Calculated properties

- Ir(111), with a quarter layer of O in fcc hollows (2×2), Cl atom (bonded to Al, and to Ir of the surface) of intact adsorbed AlMe2Cl, coverage 0.98 per nm²: r²SCAN ΔSCF on r²SCAN+rVV10 geometries (remark: not checked against measurements; at best metastable, as a reacted form is lower) core-level Cl 2p3/2 binding-energy shift (relative to Cl bonded to Al in gaseous AlMe2Cl, after adding the adsorbate-free surface's work function) -1.47 eV, initial-state part of the Cl 2p3/2 shift (relative to Cl bonded to Al in gaseous AlMe2Cl, after adding the adsorbate-free surface's work function) 1.44 eV, final-state (screening) part of the Cl 2p3/2 shift (relative to Cl bonded to Al in gaseous AlMe2Cl, after adding the adsorbate-free surface's work function) -2.91 eV
- F-terminated monoclinic HfO2(001) (7.6 bridging F/nm²), Cl atom (bonded to Hf, and to Hf of the surface; one of 2 alike) of intact adsorbed HfCl4, areal coverage of 0.95 per square nanometer: r²SCAN ΔSCF on r²SCAN+rVV10 geometries (remark: not checked against measurements; one of several forms of this termination; the surface is metastable, as it has a lower form) core-level Cl 2p3/2 binding-energy shift (relative to Cl bonded to Hf in gaseous HfCl4) -1.39 eV, initial-state part of the Cl 2p3/2 shift (relative to Cl bonded to Hf in gaseous HfCl4) -0.22 eV, final-state (screening) part of the Cl 2p3/2 shift (relative to Cl bonded to Hf in gaseous HfCl4) -1.17 eV